| Formula | Symmetry | Method | Lightness in the CIE L*a*b* color space | Colour parameter a* | CIELAB b* (+ yellow, − blue) | Colour coordinate C* (CIELAB) |
|---|---|---|---|---|---|---|
| Zr4CuInC2 | P-6m2, hexagonal | r2SCAN | 70 | 5 | -7 | 8 |
| Ta4Ru5Rh | C2/m, monoclinic | r2SCAN | 80 | -1 | -1 | 2 |
| AuBe12 | I4/mmm, tetragonal | r2SCAN | 72 | 3 | -5 | 6 |
| Ba2Mg12Al5 | R-3m, rhombohedral | r2SCAN | 90 | -1 | 0.00 | 1 |